First-principles data

compound; space group; functional; superconducting temperature by isotropic Eliashberg theory [K]
CaBeGe; P-6m2; isotropic Eliashberg theory in PBEsol; 0.4
HfBeSi; P63/mmc, No. 194; isotropic Eliashberg theory in PBEsol; 0.0
PtCd; P4/mmm; isotropic Eliashberg theory in PBEsol; 0.0